Computed values

Crystal, Space group, System, Method, Remark, Result
Zr6Al2P, P31m, -, HSE06 hybrid DFT, -, density of states within about 0.4 eV of the Fermi level 0.679 states/eV per atom
Cs2NbSeCl5, I4mm, -, r2SCAN meta-GGA, -, mean electron effective mass 2.39 m_e
C₃MoSiTi, P3m1, "B_C center (site 1 of 6), 1 in 18", HSE06 hybrid DFT, -, density of states within about 0.4 eV of the Fermi level 0.159 states/eV per atom
AsS₄Sc₄, I4/m, "Ge_As center, 1 in 4", DFT-LDA, -, density of states within about 0.4 eV of the Fermi level 0.329 states/eV per atom
BSe, Fmm2, -, evGW0@r2SCAN, -, calculated band gap 3.19 eV
Sr2AlNbO6, Fm-3m, "Sc substituting for Nb, 1 in 4", r2SCAN meta-GGA, -, substitution energy 3.44 eV
ScHfIrPd, F-43m, "neutral Hf-on-Ir antisite, 32-atom cell", r2SCAN+D3(BJ), -, density of states within about 0.4 eV of the Fermi level 0.725 states/eV per atom
(001)-oriented O₅Sc₂Sr₂ surface, C2/m, 11.1 Å film, DFT (PBEsol), -, ionization energy 5.36 eV
(112̄0)-oriented Al₃Zn₂ surface, P3̄m1, 9.8 Å film, r2SCAN meta-GGA, -, density of states within about 0.2 eV of the Fermi level 0.379 states/eV per atom
Sb2Se2Te, R-3m, "Pd substituting for Sb, 1 in 14", r2SCAN+rVV10, "doubtful: the moment doesn't fit the electron count, so bands are partly filled on this k-mesh", net spin moment of the cell 1.25 μB; largest spin moment on one atom 0.441 μB
NiSb₂Sn, P3m1, -, HSE06 hybrid DFT, doubtful: it includes the strain energy of another functional's geometry, formation energy 0.11 eV/atom
(100)-oriented Pb₄SnTe₅ surface, I4/mmm, 9.1 Å film, HSE03, doubtful: it includes the strain energy of another functional's geometry, surface energy 0.22 J/m2
S₃Sr, Aea2, -, HSE06 hybrid DFT, -, formation energy -1.13 eV/atom
CrHf₇N₄Zn₄, Cm, -, DFT (PBEsol), -, formation energy -0.92 eV/atom
Ba2Au6Ge3, P31m, "neutral Au interstitial, 33-atom cell, from the pure elements", PET-MAD-S 1.6 (machine-learned potential), -, formation energy 0.03 eV
ordered In₀.₆₂₅Ga₀.₂₅Al₀.₁₂₅N, P3m1, "V_Ga× center (site 2 of 2), 48-atom cell, from the pure elements", HSE06 hybrid DFT, doubtful: it includes the strain energy of another functional's geometry, formation energy 6.97 eV
BiIn₂Te, Cmcm, -, DFT-LDA, -, density of states within about 0.2 eV of the Fermi level 0.326 states/eV per atom
AgO₂Pd, C2/m, -, r2SCAN meta-GGA, -, calculated band gap 0.39 eV
WC-type HfS, P-6m2, "(11-20) surface, 6.7 Å film", r2SCAN meta-GGA, -, surface energy 1.95 J/m2
(101̄0)-oriented GeNi₂Zn₂ surface, P3̄m1, 13.6 Å film, r2SCAN meta-GGA, -, surface energy 1.72 J/m2
ordered MgTe₀.₂₅S₀.₇₅, Cm, -, DFT (PBEsol), -, mean electronic relative permittivity 4.603; long-wavelength refractive index (mean over directions) 2.146
Cs2PdAuO4, Amm2, -, BEEF-vdW, -, density of states within about 0.2 eV of the Fermi level 0.748 states/eV per atom
MgCd2HgTe4, R3m, "(11-20) surface, 6.9 Å film", HISS, -, ionization energy 5.93 eV
RuSc₂Zn₂, I4/mmm, -, HSE12s, -, calculated band gap 0.00 eV